Relaxed structures from a DFT study of W substituting for Ni at the Σ5 (210)[001] symmetric tilt grain boundary in CsCl-type NiAl

They can include metastable forms and reference structures, such as a clean host or a free molecule. Learned potentials proposed many of the starting structures, and made any amorphous part.

A periodic cell (Al88Ni87W), relaxed in r2SCAN with the first 24 atoms held:
176
Lattice="5.7275 6.4036 0 -5.7275 6.4036 0 0 0 28.8485" pbc="T T T"
Al -2.148 4.396 0.746
Al 0.716 4.396 0.746
Al 3.58 4.396 0.746
Al 0.716 10.8 0.746
Ni -3.58 6.177 1.605
Ni -0.716 6.177 1.605
Ni 2.148 6.177 1.605
Ni 5.012 6.177 1.605
Al 0.716 1.721 1.888
Al -2.148 8.125 1.888
Al 0.716 8.125 1.888
Al 3.58 8.125 1.888
Ni -2.148 4.043 27.233
Ni 0.716 4.044 27.233
Ni 3.58 4.043 27.233
Ni 0.716 10.447 27.233
Al -0.716 2.226 28.099
Al -3.58 8.63 28.099
Al -0.716 8.63 28.099
Al 2.148 8.63 28.099
Ni -5.012 6.721 28.502
Ni -2.148 6.721 28.502
Ni 0.716 6.721 28.502
Ni 3.58 6.721 28.502
Ni -0.715 3.612 2.635
Ni 2.148 3.615 2.636
Ni -0.716 10.018 2.636
Ni 2.148 10.016 2.635
Al -2.148 5.534 3.387
Al 0.714 5.536 3.385
Al 3.58 5.538 3.384
Al 0.718 11.94 3.385
Ni -0.713 1.112 3.919
Ni -3.576 7.515 3.92
Ni -0.72 7.516 3.919
Ni 2.144 7.516 3.92
Al -2.148 2.985 4.572
Al 0.721 2.987 4.572
Al -2.148 9.393 4.574
Al 0.71 9.391 4.572
Ni -3.581 4.877 5.261
Ni -0.716 4.877 5.262
Ni 2.146 4.888 5.257
Ni -0.716 11.291 5.257
Al -5.004 6.822 5.865
Al -2.149 6.818 5.869
Al 0.707 6.823 5.864
Al 3.579 6.828 5.857
Ni -0.706 2.325 6.472
Ni -3.573 8.728 6.482
Ni -0.725 8.728 6.482
Ni 2.136 8.729 6.473
Al -2.149 4.252 7.165
Al 0.723 4.254 7.164
Al 3.578 4.257 7.164
Al 0.706 10.658 7.164
Ni -3.579 6.178 7.81
Ni -0.72 6.178 7.809
Ni 2.146 6.201 7.785
Ni 5.009 6.2 7.785
Al 0.731 1.704 8.423
Al -2.15 8.1 8.432
Al 0.696 8.108 8.422
Al 3.578 8.127 8.391
Ni -0.702 3.637 9.078
Ni 2.156 3.635 9.087
Ni -0.73 10.039 9.087
Ni 2.13 10.04 9.077
Al -2.151 5.53 9.745
Al 0.732 5.548 9.714
Al 3.577 5.551 9.711
Al 0.695 11.951 9.714
Ni -0.75 1.103 10.309
Ni 2.175 7.507 10.309
Ni -3.564 7.426 10.387
Ni -0.737 7.427 10.386
Al -2.151 3.031 10.962
Al 0.727 2.971 10.966
Al -2.151 9.355 10.975
Al 0.698 9.376 10.966
Ni -3.632 4.885 11.674
Ni -0.669 4.885 11.674
Ni 2.172 4.863 11.652
Ni -0.748 11.266 11.652
Al -5.111 6.841 12.199
Al 0.809 6.843 12.199
Al 3.576 6.827 12.262
Al -2.151 6.728 12.405
Ni -0.761 2.375 12.812
Ni -3.574 8.651 12.813
Ni -0.73 8.652 12.812
Ni 2.187 8.78 12.812
Al 0.78 4.085 13.607
Al 3.577 4.13 13.629
Al 0.646 10.49 13.605
Al -2.152 4.277 13.714
Ni -3.902 6.062 14.025
Ni -0.401 6.06 14.024
Ni 2.179 6.057 14.06
Ni 4.974 6.057 14.061
Al -0.758 1.993 15.169
Al 2.183 8.398 15.169
Al -3.715 8.554 15.191
Al -0.587 8.554 15.19
W -2.15 6.579 15.61
Ni 3.575 6.622 16.043
Ni -5.059 6.641 16.056
Ni 0.757 6.642 16.055
Al -3.645 4.622 16.349
Al -0.657 4.621 16.349
Al 2.155 4.683 16.338
Al -0.73 11.087 16.338
Ni -2.152 2.762 17.101
Ni 0.678 2.776 17.113
Ni -2.151 9.163 17.052
Ni 0.745 9.181 17.113
Al -3.568 7.252 17.801
Al -0.732 7.252 17.802
Al -0.736 0.846 17.851
Al 2.162 7.25 17.852
Ni -2.15 5.286 18.29
Ni 0.714 5.277 18.372
Ni 3.577 5.252 18.357
Ni 0.712 11.68 18.372
Al -0.728 3.406 19.038
Al 2.148 3.394 19.017
Al -0.722 9.797 19.017
Al 2.155 9.809 19.038
Ni 0.725 1.499 19.689
Ni -2.15 7.901 19.703
Ni 0.702 7.903 19.69
Ni 3.577 7.912 19.727
Al -3.576 5.961 20.297
Al -0.724 5.961 20.297
Al 2.147 5.963 20.312
Al 5.008 5.963 20.312
Ni -2.15 4.061 20.939
Ni 0.718 4.059 20.928
Ni 3.578 4.056 20.922
Ni 0.71 10.463 20.927
Al -0.711 2.124 21.61
Al -3.581 8.525 21.606
Al -0.719 8.526 21.607
Al 2.139 8.528 21.61
Ni -5.008 6.587 22.241
Ni -2.149 6.581 22.241
Ni 0.71 6.588 22.241
Ni 3.578 6.594 22.247
Al -3.583 4.668 22.869
Al -0.715 4.669 22.869
Al 2.148 4.671 22.867
Al -0.719 11.074 22.867
Ni -2.148 2.73 23.53
Ni 0.718 2.734 23.525
Ni -2.149 9.136 23.52
Ni 0.712 9.138 23.525
Al -0.713 0.83 24.168
Al -3.579 7.234 24.168
Al -0.718 7.234 24.168
Al 2.144 7.234 24.168
Ni -2.148 5.32 24.8
Ni 0.715 5.322 24.803
Ni 3.579 5.325 24.799
Ni 0.716 11.725 24.802
Al -0.715 3.392 25.4
Al 2.149 3.393 25.398
Al -0.718 9.796 25.399
Al 2.147 9.796 25.4
Ni 0.717 1.504 26.107
Ni -2.148 7.909 26.11
Ni 0.715 7.909 26.107
Ni 3.58 7.908 26.106
Al -3.579 5.966 26.731
Al -0.716 5.967 26.731
Al 2.148 5.967 26.731
Al 5.011 5.967 26.731

A periodic cell (Al88Ni87W), relaxed in r2SCAN with the first 24 atoms held:
176
Lattice="5.7275 6.4036 0 -5.7275 6.4036 0 0 0 28.8485" pbc="T T T"
Al -2.148 4.396 0.746
Al 0.716 4.396 0.746
Al 3.58 4.396 0.746
Al 0.716 10.8 0.746
Ni -3.58 6.177 1.605
Ni -0.716 6.177 1.605
Ni 2.148 6.177 1.605
Ni 5.012 6.177 1.605
Al 0.716 1.721 1.888
Al -2.148 8.125 1.888
Al 0.716 8.125 1.888
Al 3.58 8.125 1.888
Ni -2.148 4.043 27.233
Ni 0.716 4.044 27.233
Ni 3.58 4.043 27.233
Ni 0.716 10.447 27.233
Al -0.716 2.226 28.099
Al -3.58 8.63 28.099
Al -0.716 8.63 28.099
Al 2.148 8.63 28.099
Ni -5.012 6.721 28.502
Ni -2.148 6.721 28.502
Ni 0.716 6.721 28.502
Ni 3.58 6.721 28.502
Ni -0.716 3.61 2.63
Ni 2.149 3.61 2.63
Ni -0.716 10.015 2.631
Ni 2.148 10.014 2.63
Al -2.147 5.526 3.379
Al 0.716 5.526 3.379
Al 3.579 5.528 3.379
Al 0.717 11.931 3.379
Ni -0.716 1.099 3.917
Ni -3.575 7.504 3.914
Ni -0.716 7.504 3.913
Ni 2.142 7.504 3.914
Al -2.15 2.97 4.559
Al 0.717 2.97 4.559
Al -2.146 9.379 4.559
Al 0.713 9.379 4.559
Ni -3.576 4.863 5.249
Ni -0.716 4.856 5.245
Ni 2.143 4.864 5.25
Ni -0.716 11.272 5.253
Al -5.004 6.8 5.848
Al 3.571 6.8 5.848
Al -2.141 6.798 5.851
Al 0.707 6.798 5.851
Ni -0.717 2.292 6.455
Ni -3.57 8.702 6.451
Ni -0.717 8.71 6.463
Ni 2.137 8.702 6.451
Al -2.147 4.216 7.147
Al 0.712 4.216 7.147
Al 3.575 4.224 7.145
Al 0.718 10.627 7.145
Ni -3.561 6.147 7.778
Ni -0.718 6.142 7.786
Ni 2.126 6.146 7.778
Ni 5.01 6.155 7.756
Al 0.729 1.668 8.378
Al -2.132 8.074 8.397
Al 0.696 8.073 8.396
Al 3.563 8.072 8.378
Ni -0.718 3.58 9.058
Ni 2.143 3.588 9.055
Ni -0.718 10.014 9.061
Ni 2.148 9.992 9.054
Al -2.143 5.49 9.721
Al 0.706 5.491 9.721
Al 3.565 5.494 9.672
Al 0.727 11.898 9.673
Ni -0.719 1.03 10.247
Ni -3.545 7.44 10.292
Ni 2.107 7.44 10.291
Ni -0.719 7.401 10.362
Al -2.141 2.941 10.947
Al 0.704 2.941 10.947
Al -2.147 9.333 10.953
Al 0.71 9.333 10.954
Ni -0.72 11.235 11.611
Ni -3.586 4.803 11.663
Ni -0.719 4.806 11.7
Ni 2.149 4.803 11.663
Al -4.967 6.773 12.075
Al 3.53 6.774 12.075
Al -2.169 6.746 12.299
Al 0.73 6.746 12.299
Ni -0.72 8.633 12.792
Ni -3.622 8.679 12.809
Ni 2.183 8.679 12.809
Ni -0.719 2.26 12.861
Al 3.609 4.051 13.62
Al 0.68 10.453 13.618
Al -2.174 4.173 13.665
Al 0.737 4.174 13.665
Ni -3.748 6.061 14.067
Ni -0.72 6.057 14.101
Ni 2.31 6.064 14.066
W 5.011 6.328 14.127
Al -3.626 8.4 15.188
Al -0.719 8.356 15.179
Al 2.186 8.4 15.188
Al -0.721 2.241 15.32
Ni -2.223 6.613 16.017
Ni 0.784 6.612 16.017
Ni -5.058 6.64 16.097
Ni 3.619 6.639 16.096
Al -3.609 4.672 16.336
Al 2.169 4.671 16.337
Al -0.72 4.739 16.372
Al -0.72 11.015 16.372
Ni -2.179 2.824 17.148
Ni 0.737 2.824 17.148
Ni -2.161 9.157 17.072
Ni 0.72 9.157 17.073
Al -0.719 7.242 17.796
Al -0.72 0.898 17.894
Al -3.574 7.277 17.865
Al 2.136 7.276 17.865
Ni -2.171 5.301 18.377
Ni 0.732 5.301 18.377
Ni 3.582 5.298 18.375
Ni 0.709 11.703 18.375
Al -0.72 3.44 19.049
Al 2.169 3.422 19.047
Al -0.719 9.812 19.017
Al 2.12 9.825 19.047
Ni 0.719 1.54 19.731
Ni -2.133 7.91 19.706
Ni 0.695 7.91 19.705
Ni 3.571 7.944 19.733
Al -3.588 5.981 20.326
Al -0.719 5.972 20.317
Al 2.151 5.981 20.326
Al 5.009 5.983 20.326
Ni -2.16 4.073 20.944
Ni 0.723 4.073 20.944
Ni 3.59 4.073 20.941
Ni 0.702 10.477 20.941
Al -0.718 2.143 21.626
Al -3.569 8.541 21.62
Al -0.718 8.537 21.619
Al 2.133 8.541 21.621
Ni -5.012 6.609 22.256
Ni -2.148 6.595 22.254
Ni 0.713 6.595 22.254
Ni 3.576 6.609 22.256
Al -3.586 4.682 22.878
Al -0.717 4.679 22.878
Al 2.152 4.682 22.878
Al -0.717 11.089 22.88
Ni -2.154 2.743 23.531
Ni 0.72 2.743 23.531
Ni -2.144 9.147 23.535
Ni 0.71 9.147 23.535
Al -0.717 0.841 24.176
Al -3.578 7.243 24.176
Al -0.716 7.239 24.176
Al 2.145 7.243 24.176
Ni -2.15 5.327 24.808
Ni 0.717 5.327 24.808
Ni 3.58 5.332 24.81
Ni 0.714 11.735 24.811
Al -0.716 3.397 25.402
Al 2.148 3.398 25.404
Al -0.716 9.803 25.405
Al 2.146 9.801 25.404
Ni 0.716 1.508 26.112
Ni -2.147 7.913 26.112
Ni 0.714 7.913 26.113
Ni 3.579 7.912 26.112
Al -3.579 5.969 26.736
Al -0.716 5.968 26.734
Al 2.147 5.969 26.736
Al 5.012 5.969 26.736

A periodic cell (Al88Ni87W), relaxed in r2SCAN with the first 24 atoms held:
176
Lattice="5.7275 6.4036 0 -5.7275 6.4036 0 0 0 28.8485" pbc="T T T"
Al -2.148 4.396 0.746
Al 0.716 4.396 0.746
Al 3.58 4.396 0.746
Al 0.716 10.8 0.746
Ni -3.58 6.177 1.605
Ni -0.716 6.177 1.605
Ni 2.148 6.177 1.605
Ni 5.012 6.177 1.605
Al 0.716 1.721 1.888
Al -2.148 8.125 1.888
Al 0.716 8.125 1.888
Al 3.58 8.125 1.888
Ni -2.148 4.043 27.233
Ni 0.716 4.044 27.233
Ni 3.58 4.043 27.233
Ni 0.716 10.447 27.233
Al -0.716 2.226 28.099
Al -3.58 8.63 28.099
Al -0.716 8.63 28.099
Al 2.148 8.63 28.099
Ni -5.012 6.721 28.502
Ni -2.148 6.721 28.502
Ni 0.716 6.721 28.502
Ni 3.58 6.721 28.502
Ni -0.716 3.614 2.633
Ni 2.148 3.615 2.634
Ni -0.715 10.018 2.634
Ni 2.148 10.018 2.633
Al -2.147 5.539 3.383
Al 0.717 5.539 3.383
Al 3.58 5.538 3.383
Al 0.716 11.942 3.383
Ni -0.717 1.115 3.918
Ni -3.581 7.518 3.918
Ni -0.715 7.518 3.918
Ni 2.149 7.519 3.917
Al -2.148 2.992 4.57
Al 0.714 2.991 4.57
Al -2.148 9.394 4.569
Al 0.718 9.395 4.57
Ni -3.579 4.891 5.254
Ni -0.717 4.891 5.254
Ni 2.147 4.887 5.254
Ni -0.715 11.291 5.254
Al -5.015 6.83 5.861
Al -2.148 6.831 5.86
Al 0.718 6.83 5.861
Al 3.579 6.829 5.862
Ni -0.719 2.331 6.476
Ni -3.583 8.734 6.471
Ni -0.713 8.734 6.471
Ni 2.15 8.735 6.476
Al -2.148 4.267 7.157
Al 0.712 4.265 7.154
Al 3.579 4.263 7.153
Al 0.719 10.668 7.155
Ni -3.583 6.206 7.794
Ni -0.714 6.207 7.794
Ni 2.149 6.196 7.797
Ni 5.009 6.196 7.797
Al 0.708 1.717 8.415
Al -2.149 8.122 8.408
Al 0.722 8.12 8.415
Al 3.579 8.118 8.421
Ni -0.722 3.657 9.069
Ni 2.141 3.654 9.058
Ni -0.713 10.057 9.058
Ni 2.151 10.06 9.069
Al -2.149 5.56 9.719
Al 0.715 5.555 9.722
Al 3.578 5.553 9.721
Al 0.713 11.958 9.722
Ni -3.583 7.474 10.336
Ni -0.717 7.474 10.336
Ni -0.72 1.056 10.36
Ni 2.149 7.46 10.36
Al 0.705 2.999 10.933
Al -2.15 9.408 10.922
Al 0.723 9.404 10.933
Al -2.15 2.987 10.95
Ni -3.577 4.878 11.654
Ni -0.723 4.877 11.654
Ni 2.161 4.885 11.674
Ni -0.734 11.289 11.675
Al -4.992 6.828 12.274
Al -2.149 6.835 12.288
Al 0.692 6.828 12.274
Al 3.578 6.822 12.303
Ni -3.575 8.778 12.731
Ni -0.724 8.778 12.731
Ni -0.71 2.333 12.789
Ni 2.138 8.737 12.789
Al -2.15 4.149 13.636
Al 0.709 4.161 13.614
Al 0.72 10.565 13.615
Al 3.578 4.143 13.782
Ni -3.58 6.043 14.054
Ni -0.717 6.044 14.054
Ni 2.113 6.093 14.061
Ni 5.042 6.093 14.061
Al -3.626 8.36 15.046
Al -0.679 8.362 15.047
Al -0.737 1.992 15.16
Al 2.16 8.396 15.159
Ni -4.982 6.634 16.031
Ni -2.151 6.6 16.015
Ni 0.68 6.635 16.032
Ni 3.575 6.604 16.006
Al -3.564 4.663 16.3
Al -0.738 4.662 16.3
Al 2.056 4.727 16.254
Al -0.631 11.131 16.256
W -2.151 9.214 16.995
Ni -2.152 2.766 17.067
Ni 0.674 2.77 17.051
Ni 0.751 9.175 17.052
Al -0.717 0.839 17.811
Al 2.142 7.244 17.811
Al -3.599 7.222 17.852
Al -0.703 7.222 17.853
Ni -2.15 5.251 18.365
Ni 0.693 5.276 18.352
Ni 3.576 5.303 18.362
Ni 0.734 11.679 18.353
Al -0.725 3.372 19.02
Al 2.152 9.776 19.02
Al 2.108 3.394 19.056
Al -0.681 9.799 19.056
Ni 0.697 1.464 19.732
Ni 3.577 7.846 19.69
Ni -2.15 7.898 19.712
Ni 0.73 7.868 19.732
Al -3.574 5.941 20.319
Al -0.726 5.941 20.32
Al 2.143 5.933 20.316
Al 5.011 5.933 20.315
Ni -2.149 4.024 20.929
Ni 0.699 4.037 20.931
Ni 0.728 10.441 20.931
Ni 3.577 4.032 20.96
Al -0.729 2.102 21.617
Al -3.588 8.512 21.619
Al -0.711 8.512 21.619
Al 2.157 8.506 21.617
Ni -2.149 6.596 22.239
Ni 3.578 6.561 22.25
Ni -5.019 6.573 22.252
Ni 0.72 6.573 22.253
Al -3.574 4.661 22.87
Al -0.724 4.661 22.87
Al 2.139 4.654 22.877
Al -0.71 11.057 22.876
Ni -2.149 2.726 23.536
Ni 0.708 2.721 23.528
Ni -2.148 9.128 23.535
Ni 0.721 9.125 23.528
Al -0.719 0.82 24.174
Al -3.582 7.226 24.171
Al -0.716 7.227 24.171
Al 2.149 7.224 24.174
Ni -2.148 5.319 24.807
Ni 0.711 5.317 24.804
Ni 3.579 5.31 24.801
Ni 0.719 11.72 24.804
Al -0.716 3.388 25.403
Al 2.144 3.386 25.402
Al -0.713 9.79 25.403
Al 2.147 9.792 25.403
Ni 0.716 1.501 26.11
Ni -2.148 7.904 26.107
Ni 0.716 7.905 26.111
Ni 3.579 7.906 26.109
Al -3.58 5.964 26.734
Al -0.716 5.964 26.734
Al 2.148 5.964 26.732
Al 5.011 5.964 26.732

A periodic cell (Al88Ni87W), relaxed in r2SCAN with the first 24 atoms held:
176
Lattice="5.7275 6.4036 0 -5.7275 6.4036 0 0 0 28.8485" pbc="T T T"
Al -2.148 4.396 0.746
Al 0.716 4.396 0.746
Al 3.58 4.396 0.746
Al 0.716 10.8 0.746
Ni -3.58 6.177 1.605
Ni -0.716 6.177 1.605
Ni 2.148 6.177 1.605
Ni 5.012 6.177 1.605
Al 0.716 1.721 1.888
Al -2.148 8.125 1.888
Al 0.716 8.125 1.888
Al 3.58 8.125 1.888
Ni -2.148 4.043 27.233
Ni 0.716 4.044 27.233
Ni 3.58 4.043 27.233
Ni 0.716 10.447 27.233
Al -0.716 2.226 28.099
Al -3.58 8.63 28.099
Al -0.716 8.63 28.099
Al 2.148 8.63 28.099
Ni -5.012 6.721 28.502
Ni -2.148 6.721 28.502
Ni 0.716 6.721 28.502
Ni 3.58 6.721 28.502
Ni -0.716 3.613 2.634
Ni 2.146 3.612 2.634
Ni -0.716 10.015 2.637
Ni 2.149 10.016 2.634
Al -2.149 5.537 3.383
Al 0.716 5.537 3.384
Al 3.577 5.533 3.381
Al 0.718 11.936 3.381
Ni -0.717 1.105 3.921
Ni -3.581 7.515 3.918
Ni -0.717 7.515 3.921
Ni 2.147 7.515 3.919
Al -2.145 2.983 4.568
Al 0.712 2.983 4.567
Al -2.152 9.386 4.572
Al 0.717 9.386 4.572
Ni -0.717 11.28 5.245
Ni -3.575 4.877 5.255
Ni -0.717 4.885 5.252
Ni 2.141 4.876 5.255
Al -5.009 6.813 5.856
Al -2.149 6.821 5.865
Al 0.713 6.821 5.865
Al 3.574 6.813 5.856
Ni -0.717 2.309 6.473
Ni -3.596 8.717 6.473
Ni -0.717 8.739 6.49
Ni 2.161 8.717 6.473
Al 3.571 4.248 7.147
Al 0.72 10.651 7.147
Al -2.139 4.244 7.155
Al 0.702 4.244 7.155
Ni -3.585 6.171 7.803
Ni -0.719 6.17 7.796
Ni 2.148 6.17 7.803
Ni 5.009 6.174 7.766
Al 0.707 1.685 8.423
Al -2.152 8.091 8.402
Al 0.715 8.091 8.403
Al 3.584 8.089 8.423
Ni 2.129 3.618 9.038
Ni -0.719 10.03 9.043
Ni 2.161 10.021 9.037
Ni -0.719 3.598 9.09
Al -2.154 5.524 9.73
Al 0.716 5.524 9.73
Al 3.563 5.546 9.714
Al 0.726 11.95 9.716
Ni -0.719 7.43 10.33
Ni -0.72 1.071 10.393
Ni -3.559 7.473 10.351
Ni 2.122 7.472 10.353
Al -2.166 9.355 10.915
Al 0.728 9.355 10.914
Al -2.163 2.995 10.97
Al 0.725 2.995 10.97
Ni -3.585 4.882 11.714
Ni -0.719 4.874 11.682
Ni 2.147 4.883 11.713
W -0.719 11.287 11.807
Al -2.137 6.823 12.291
Al 0.698 6.823 12.289
Al -4.948 6.925 12.344
Al 3.511 6.924 12.348
Ni -0.72 2.376 12.823
Ni -0.719 8.746 12.832
Ni -3.528 8.789 12.818
Ni 2.091 8.788 12.817
Al -2.137 4.162 13.691
Al 0.698 4.16 13.691
Al 3.535 4.135 13.9
Al 0.756 10.535 13.901
Ni -3.545 6.074 14.095
Ni -0.718 6.093 14.081
Ni 2.103 6.073 14.095
Ni 5.014 6.107 14.123
Al -0.719 1.992 15.201
Al -3.592 8.392 15.182
Al -0.718 8.364 15.187
Al 2.155 8.39 15.182
Ni 3.538 6.612 16.048
Ni -4.973 6.615 16.052
Ni -2.146 6.612 16.059
Ni 0.709 6.612 16.061
Al -0.719 4.663 16.328
Al -3.562 4.673 16.364
Al 2.125 4.673 16.364
Al -0.718 11.116 16.389
Ni -2.145 9.198 17.048
Ni 0.707 9.198 17.047
Ni -2.156 2.776 17.084
Ni 0.717 2.775 17.085
Al -0.719 0.849 17.815
Al -3.567 7.267 17.839
Al -0.718 7.266 17.837
Al 2.132 7.266 17.838
Ni -2.14 5.279 18.378
Ni 0.705 5.278 18.378
Ni 3.567 5.289 18.381
Ni 0.725 11.693 18.381
Al -0.718 3.396 19.018
Al 2.152 3.4 19.018
Al -0.718 9.808 19.012
Al 2.14 9.804 19.018
Ni 0.717 1.503 19.697
Ni -2.143 7.907 19.72
Ni 0.708 7.907 19.72
Ni 3.574 7.906 19.697
Al -3.577 5.967 20.318
Al -0.717 5.966 20.32
Al 2.142 5.967 20.318
Al 5.01 5.969 20.312
Ni -2.148 4.057 20.923
Ni 0.714 4.057 20.923
Ni 3.579 4.061 20.923
Ni 0.715 10.465 20.923
Al -0.717 2.124 21.605
Al -3.582 8.531 21.61
Al -0.717 8.534 21.616
Al 2.148 8.532 21.61
Ni -5.012 6.593 22.247
Ni 3.579 6.593 22.247
Ni -2.149 6.594 22.254
Ni 0.716 6.594 22.254
Al -3.581 4.672 22.867
Al -0.717 4.672 22.867
Al 2.147 4.672 22.867
Al -0.716 11.078 22.867
Ni -2.146 2.737 23.522
Ni 0.714 2.737 23.522
Ni -2.15 9.143 23.526
Ni 0.717 9.143 23.526
Al -0.716 0.833 24.17
Al -3.582 7.239 24.172
Al -0.716 7.24 24.173
Al 2.15 7.239 24.172
Ni -2.148 5.326 24.799
Ni 0.716 5.326 24.799
Ni 3.58 5.323 24.802
Ni 0.716 11.726 24.802
Al -0.716 3.394 25.399
Al 2.146 3.394 25.399
Al -0.716 9.798 25.401
Al 2.15 9.798 25.4
Ni 0.715 1.506 26.111
Ni -2.149 7.91 26.11
Ni 0.717 7.91 26.11
Ni 3.581 7.909 26.111
Al -3.58 5.967 26.731
Al -0.716 5.968 26.731
Al 2.148 5.967 26.732
Al 5.012 5.966 26.731

A periodic cell (Al88Ni87W), relaxed in r2SCAN with the first 24 atoms held:
176
Lattice="5.7275 6.4036 0 -5.7275 6.4036 0 0 0 28.8485" pbc="T T T"
Al -2.148 4.396 0.746
Al 0.716 4.396 0.746
Al 3.58 4.396 0.746
Al 0.716 10.8 0.746
Ni -3.58 6.177 1.605
Ni -0.716 6.177 1.605
Ni 2.148 6.177 1.605
Ni 5.012 6.177 1.605
Al 0.716 1.721 1.888
Al -2.148 8.125 1.888
Al 0.716 8.125 1.888
Al 3.58 8.125 1.888
Ni -2.148 4.043 27.233
Ni 0.716 4.044 27.233
Ni 3.58 4.043 27.233
Ni 0.716 10.447 27.233
Al -0.716 2.226 28.099
Al -3.58 8.63 28.099
Al -0.716 8.63 28.099
Al 2.148 8.63 28.099
Ni -5.012 6.721 28.502
Ni -2.148 6.721 28.502
Ni 0.716 6.721 28.502
Ni 3.58 6.721 28.502
Ni -0.715 3.609 2.628
Ni 2.148 3.611 2.631
Ni -0.715 10.013 2.63
Ni 2.149 10.015 2.631
Al -2.147 5.529 3.378
Al 0.717 5.528 3.378
Al 3.582 5.528 3.378
Al 0.715 11.932 3.378
Ni -0.715 1.104 3.913
Ni -3.582 7.506 3.914
Ni -0.715 7.504 3.919
Ni 2.151 7.506 3.914
Al -2.145 2.977 4.56
Al 0.716 2.977 4.561
Al -2.15 9.376 4.559
Al 0.719 9.377 4.559
Ni -3.579 4.867 5.246
Ni 2.149 4.867 5.247
Ni -0.716 11.266 5.246
Ni -0.715 4.872 5.251
Al -5.017 6.803 5.849
Al 3.586 6.803 5.85
Al -2.152 6.802 5.851
Al 0.722 6.802 5.851
Ni -0.715 2.308 6.458
Ni -3.585 8.702 6.46
Ni -0.716 8.701 6.452
Ni 2.155 8.704 6.459
Al -2.148 4.228 7.145
Al 0.718 4.227 7.146
Al 3.577 4.223 7.14
Al 0.718 10.626 7.139
Ni 5.012 6.146 7.783
Ni -3.596 6.152 7.773
Ni -0.715 6.166 7.777
Ni 2.165 6.153 7.773
Al 0.706 1.671 8.397
Al -2.154 8.072 8.388
Al 0.723 8.072 8.386
Al 3.591 8.075 8.396
Ni -0.715 3.594 9.05
Ni -0.716 9.989 9.026
Ni 2.153 3.595 9.06
Ni 2.145 10.001 9.055
Al -2.155 5.497 9.684
Al 0.724 5.495 9.683
Al 3.589 5.498 9.713
Al 0.708 11.902 9.712
Ni -3.595 7.425 10.298
Ni -0.714 7.407 10.292
Ni 2.163 7.425 10.295
Ni -0.716 0.997 10.351
Al -2.147 2.945 10.938
Al 0.716 2.944 10.941
Al -2.14 9.352 10.926
Al 0.712 9.356 10.918
Ni -0.717 4.82 11.62
Ni -3.579 4.847 11.654
Ni 2.151 4.841 11.654
Ni -0.714 11.26 11.696
Al -2.168 6.741 12.173
Al 0.743 6.73 12.171
Al -4.999 6.802 12.28
Al 3.565 6.802 12.275
Ni -0.718 2.318 12.799
Ni -3.574 8.735 12.796
Ni 2.142 8.74 12.791
W -0.697 8.683 13.035
Al -2.124 4.162 13.658
Al 0.692 4.161 13.657
Al 3.514 4.27 13.727
Al 0.786 10.692 13.732
Ni -3.478 6.146 14.056
Ni -0.717 6.125 14.069
Ni 2.053 6.138 14.057
Ni 5.001 6.148 14.077
Al -0.725 2.003 15.176
Al -3.525 8.444 15.174
Al 2.07 8.445 15.168
Al -0.73 8.498 15.495
Ni -4.979 6.619 16.003
Ni 3.533 6.624 16.008
Ni -2.143 6.641 16.072
Ni 0.697 6.642 16.066
Al -3.56 4.689 16.338
Al -0.722 4.68 16.305
Al 2.116 4.689 16.335
Al -0.724 11.128 16.409
Ni -2.15 2.778 17.064
Ni 0.7 2.779 17.066
Ni -2.213 9.233 17.197
Ni 0.764 9.232 17.196
Al -0.722 0.843 17.797
Al -3.591 7.267 17.835
Al 2.144 7.269 17.834
Al -0.722 7.274 17.887
Ni -2.136 5.287 18.369
Ni 0.693 5.287 18.368
Ni 3.542 5.295 18.386
Ni 0.74 11.697 18.385
Al -0.722 3.403 19.017
Al 2.102 3.419 19.063
Al -0.723 9.835 19.063
Al 2.181 9.823 19.062
Ni 0.692 1.495 19.7
Ni -2.168 7.937 19.723
Ni 0.725 7.937 19.723
Ni 3.592 7.897 19.698
Al -3.573 5.978 20.323
Al -0.72 5.984 20.323
Al 2.131 5.979 20.323
Al 5.006 5.966 20.316
Ni -2.134 4.072 20.947
Ni 0.693 4.072 20.949
Ni 3.561 4.074 20.951
Ni 0.726 10.477 20.95
Al -0.72 2.127 21.615
Al -3.597 8.537 21.619
Al -0.72 8.546 21.62
Al 2.158 8.538 21.619
Ni -5.017 6.592 22.253
Ni -2.151 6.611 22.25
Ni 0.713 6.611 22.251
Ni 3.578 6.592 22.254
Al -3.575 4.682 22.88
Al -0.719 4.687 22.883
Al 2.137 4.682 22.88
Al -0.719 11.081 22.879
Ni -2.146 2.741 23.53
Ni 0.709 2.741 23.53
Ni -2.155 9.147 23.53
Ni 0.719 9.147 23.53
Al -0.718 0.835 24.176
Al -3.583 7.242 24.174
Al -0.718 7.246 24.175
Al 2.148 7.242 24.175
Ni -2.149 5.332 24.811
Ni 0.714 5.333 24.811
Ni 3.577 5.326 24.809
Ni 0.716 11.729 24.808
Al -0.717 3.398 25.404
Al 2.145 3.397 25.403
Al -0.717 9.799 25.402
Al 2.149 9.8 25.403
Ni 0.715 1.508 26.111
Ni -2.149 7.912 26.112
Ni 0.715 7.912 26.113
Ni 3.58 7.912 26.111
Al -3.581 5.968 26.735
Al -0.717 5.969 26.737
Al 2.148 5.969 26.736
Al 5.011 5.968 26.735
